First-principles data

## ordered Zr₀.₅Ti₀.₅NbMn₄ (space group P3m1, no. 156)
MS1 results
remark: doubtful: it includes the strain energy of another functional's geometry
energy of mixing ΔE_mix (reference states: ZrNbMn₄ and TiNbMn₄, both in space group P3̄m1): 4.030 meV per atom